First-principles data

the reaction CN* → C* + N* on Mo/Si-terminated tetragonal MoSi2(110) was studied in harmonic transition-state theory on optB88-vdW//rev-vdW-DF2 (remark: the same calculation in rev-vdW-DF2 missed its lab check on barriers), where its log10 of the forward rate constant in s⁻¹ at 200 °C equals -1.4, its log10 of the forward rate constant in s⁻¹ at 300 °C equals 1.0, its log10 of the forward rate constant in s⁻¹ at 400 °C equals 2.8 and its log10 of the backward rate constant in site⁻¹ s⁻¹ at 300 °C and unit coverages equals -10.8.
The reaction ZnI* + F* + SiI4(g) → ZnI2* + SiFI3(g) at a top Zn atom (originally bonded to 5 F) on ZnF2(110) (1.65 nm² cell) was studied in ωB97M-V//r2SCAN+rVV10 (remark: not checked against measurements; a state may be metastable), where its ligand uptake energy (negative = exothermic) equals -0.77 eV.
the boron–carbon neutral-atom pair in isolation (state: lowest found, energy reference: free atoms) was studied in scalar-relativistic CCSD(T) (remark: not checked against measurements; less sure, as one determinant describes the pair poorly), where its interaction potential at an internuclear distance of 0.8 Å equals 20.69 eV.
Within ωB97M-V//ωB97X-D3(BJ), the gas-phase dissociation La(iPr-fmd)2⁻ → La(iPr-fmd)⁻ + iPr-fmd (iPr-fmd: N,N'-diisopropylformamidinato) (remark: not checked against measurements) is found to have a dissociation energy D_0 of 4.66 eV.
N2H4 on 1L h-BN, free-standing (non-dissociative adsorption, θ = 0.74 nm⁻²) was studied in RPBE-D3//r2SCAN+rVV10 (remark: not checked against measurements), where its adsorption energy, negative when adsorption is favourable equals -0.22 eV.
Within B2GP-PLYP-D3(BJ)//ωB97X-D3(BJ), the gas-phase ion-pair formation e⁻ + ScH3 → ScH2⁺ + H⁻ + e⁻ (remark: not checked against measurements; a ground state's spin is unsure) is found to have a thermochemical threshold at 0 K of 9.17 eV.
Within HSE06 on r2SCAN geometries, a Ga atom (bonded to 4 O at 1.82 to 1.88 Å) in amorphous In-Ga-Zn oxide (In:Ga:Zn = 3:1:2) (defect-free, quenched sample 5) (remark: such values missed their lab check; a learned potential made the glass) is found to have a ⁷¹Ga QCC (C_Q) of 23.7 MHz.
F_Se in free-standing monolayer penta-PdSe2 was studied in r2SCAN+rVV10 (remark: the carrier is lower when delocalised; such values missed their lab check), where its (1+/0) defect level above the top of the valence band equals -0.51 eV, its (1+/0) defect level below the bottom of the conduction band equals 2.12 eV and its CTL (+1/0) w.r.t. vacuum equals -6.12 eV.